Simulation summary

Ca2RuNbO6 [P4/mmm], at 1.5 GPa | GGA-PBEsol | density of states within about 0.2 eV of the Fermi level 0.309 states/eV per atom | spin polarisation near the Fermi level 4.30 % | largest spin moment on one atom 0.104 μB
Hf2S [P63/mmc], +0.75% biaxial strain in the (11-20) plane | PW91 | density of states within about 0.2 eV of the Fermi level 0.426 states/eV per atom
Ga2NP [P3m1], (0001)-plane biaxial strain: -3% | revTPSS | density of states within about 0.2 eV of the Fermi level 0.095 states/eV per atom
MgGa2Sb2 (magnesium gallium antimonide) [R-3m] | LDA | density of states within about 0.2 eV of the Fermi level 0.146 states/eV per atom
BVS4 [Cmmm], under 15 GPa pressure | GGA-PBEsol | density of states within about 0.2 eV of the Fermi level 0.461 states/eV per atom | largest spin moment on one atom 0.092 μB | spin polarisation near the Fermi level 10.21 %
RuO2 (ruthenium oxide) [I41/amd] | GGA-PBE | density of states within about 0.2 eV of the Fermi level 0.685 states/eV per atom | energy relative to the Pa-3 structure 138.6 meV/atom
Pd2CuAl intermetallic [P-6m2], under 4 GPa pressure | r²SCAN | density of states within about 0.2 eV of the Fermi level 0.475 states/eV per atom
1T-PtSe2 [P-3m1], -1% uniaxial strain along [1-100] | optB88-vdW (remark: doubtful: it relaxed to a cell whose proportions differ from the given one's by over 8%) | density of states within about 0.2 eV of the Fermi level 0.170 states/eV per atom | energy relative to the unstrained cell 0.733 meV/atom | uniaxial stress, positive in tension -1.151 GPa
W3Ta3PtAg intermetallic [Pmmm], (001)-plane biaxial strain: -0.75% | r²SCAN | density of states within about 0.2 eV of the Fermi level 0.741 states/eV per atom | energy relative to the unstrained cell 2.133 meV/atom | mean in-plane stress, positive in tension -2.750 GPa
MnS (manganese sulfide) [P63/mmc] | GGA-PBEsol (remark: doubtful) | density of states within about 0.2 eV of the Fermi level 0.298 states/eV per atom
TaWS2Te2 [P-6m2] | optB86b-vdW | density of states within about 0.2 eV of the Fermi level 0.616 states/eV per atom
NbCoSi (niobium cobalt silicide) [P-62m], +3.38% shear, axes [0001] and [1-100] | r²SCAN | density of states within about 0.2 eV of the Fermi level 0.750 states/eV per atom | energy relative to the unstrained cell 7.351 meV/atom | shear stress 5.260 GPa
NbWS3Se [P3m1], +3% biaxial strain in the (0001) plane | GFN1-xTB (tight binding) (remark: doubtful: it relaxed to a cell whose proportions differ from the given one's by over 8%) | density of states within about 0.2 eV of the Fermi level 0.813 states/eV per atom | energy relative to the unstrained cell 16.88 meV/atom | mean in-plane stress, positive in tension 4.932 GPa
HfZrRu3N5 [Imm2] | rSCAN | density of states within about 0.2 eV of the Fermi level 0.403 states/eV per atom
rock-salt HfN [Fm-3m] | GGA-PBEsol | density of states within about 0.2 eV of the Fermi level 0.302 states/eV per atom | mean Fermi velocity 10.90 10⁵ m/s
ordered Sn0.125Ge0.625Si0.25 [R3m], under 4.5 GPa pressure | GFN1-xTB (tight binding) | density of states within about 0.2 eV of the Fermi level 0.072 states/eV per atom